DFT results

Calculations on a Si_Al-Ge_Al pair in wurtzite aluminum nitride (space group P63mc) (charge +1, spin 1/2, about Cs symmetry, nucleus: Al with 4 N at 1.88 to 1.90 Å, 3.16 Å from the atom with the most spin, mean of 2 alike) with r2SCAN on HSE06 geometries (remark: this charge is never the stable one; the isotropic part lacks core polarization) yield an isotropic ²⁷Al HFCC of 12.8 MHz and a ²⁷Al anisotropic hyperfine constant b (A∥ = a + 2b) of 0.75 MHz.

Calculations on Tc_Al in corundum (aluminum oxide) (charge 0, spin 1, about C1 symmetry, nucleus: Al with 6 O at 1.85 to 1.96 Å, 2.84 Å from the atom with the most spin) with DD-PBE0 on HSE06 geometries (remark: the isotropic part lacks core polarization) yield an isotropic ²⁷Al HFCC of 4.99 MHz and a ²⁷Al anisotropic hyperfine constant b (A∥ = a + 2b) of 0.79 MHz.